First-principles data

Within r2SCAN, carbon at the oxygen position in baddeleyite-type HfO2 (on the O site with 3 Hf neighbours at a mean 2.08 Å, net spin 1 μB at charge +5 and 0 μB at charge +4) (remark: it has rearranged away from the named sites; one charge is never the lowest (negative U); such energies were too low in their lab check) is found to have a vertical photoluminescence energy for electron capture at charge +5 of 1.12 eV.